{"formula": "KInBr3", "sg": "P-3", "case": "Br vacancy, site 6g at 0.09 0.39 0.12", "xc": "DFT-HSE06", "(+1/−1) thermodynamic transition level above the valence band edge [eV]": 2.46, "(+1/−1) thermodynamic transition level below the conduction band edge [eV]": 0.86}
{"formula": "scandium(III) telluride (Sc2Te3)", "sg": "Fddd", "case": "Zr_Sc, Wyckoff position 16g (0.12, 0.12, 0.04)", "xc": "DFT-HSE06", "(+1/0) thermodynamic transition level above the valence band edge [eV]": 0.61, "donor ionization energy (+1/0) [eV]": 0.00}
{"formula": "beta-LiAsSe2", "case": "v_As", "xc": "r2SCAN with HSE06 band edges", "(+1/−1) thermodynamic transition level above the valence band edge [eV]": 0.59, "(+1/−1) thermodynamic transition level below the conduction band edge [eV]": 0.69}
{"formula": "Cu2CdSnSe2S2", "sg": "Fmm2", "case": "F on S's site", "xc": "r2SCAN with HSE06 band edges", "remark": "further charges may be stable", "(+1/−1) thermodynamic transition level above the valence band edge [eV]": 0.81, "(+1/−1) thermodynamic transition level below the conduction band edge [eV]": 0.05}
{"formula": "vanadium oxytrifluoride (VOF3)", "sg": "P2_1/c", "case": "O_F, Wyckoff 4e, x = 0.15, y = 0.64, z = 0.05", "xc": "r2SCAN+rVV10 with HSE06 band edges", "(+2/+1) thermodynamic transition level above the valence band edge [eV]": 1.41, "(+2/+1) thermodynamic transition level below the conduction band edge [eV]": 3.99, "(+1/0) thermodynamic transition level above the valence band edge [eV]": 2.17, "donor ionization energy (+1/0) [eV]": 3.23, "acceptor ionization energy (0/−1) [eV]": 3.15, "(0/−1) thermodynamic transition level below the conduction band edge [eV]": 2.25}
{"formula": "antifluorite Mg2Ge", "sg": "Fm-3m", "case": "As on Ge's site", "xc": "DFT-HSE06", "(+1/0) thermodynamic transition level above the valence band edge [eV]": 0.51, "donor ionization energy (+1/0) [eV]": 0.00}
{"formula": "SrSi7N10", "sg": "Pc", "case": "N_Si, at (0.65, 0.38, 0.28), Wyckoff 2a", "xc": "DD-RSH-CAM", "remark": "further charges may be stable", "(+1/0) thermodynamic transition level above the valence band edge [eV]": 1.86, "donor ionization energy (+1/0) [eV]": 4.48, "acceptor ionization energy (0/−1) [eV]": 3.30, "(0/−1) thermodynamic transition level below the conduction band edge [eV]": 3.03, "(−1/−2) thermodynamic transition level above the valence band edge [eV]": 4.17, "(−1/−2) thermodynamic transition level below the conduction band edge [eV]": 2.16}
{"formula": "HZO (HfZrO4)", "sg": "Pc", "case": "Ga_Hf, compositionally ordered alloy", "xc": "DFT-r2SCAN", "acceptor ionization energy (0/−1) [eV]": 0.22}